crystal	symmetry	case	theory	remark	result
rhombohedral Mg2InSbO6	#146	-	DFT (PBEsol)	without LO-TO splitting	maximum zone-center phonon frequency (no LO-TO splitting) 678 1/cm
orthorhombic PdPb4	#68	-	MACE-MPA-0 (machine-learned potential)	-	ΔE_f -0.12 eV per atom
hexagonal PtNi3Si2	#187	P = 1.5 GPa	SCAN	-	volume per atom 11.5 Å³/atom
cubic Ba3GeO5	#215	-	OFR2	doubtful	harmonic average of the effective mass of holes over crystal directions 1.050 m_0